PET-OMat-S (machine-learned potential) predicts that Ag4Pt4CoFe3 (Pmm2, #25) has a lowest Γ-point phonon frequency excluding acoustic modes (imaginary reported as negative) of 51.45 1/cm.

PET-OMat-S (machine-learned potential) predicts that L10 PdPt (+1.5% biaxial strain parallel to (001), zero out-of-plane strain) (remark: without LO-TO splitting) has a top zone-centre optical mode of 185 1/cm.